DFT results

r2SCAN gives TiCoNiGe (space group I-4m2, tetragonal) a mean atoms-in-molecules (AIM) charge on Ti of 1.36 e, a mean atoms-in-molecules (AIM) charge on Co of -0.45 e, a mean atoms-in-molecules (AIM) charge on Ni of -0.50 e and a mean atoms-in-molecules (AIM) charge on Ge of -0.42 e.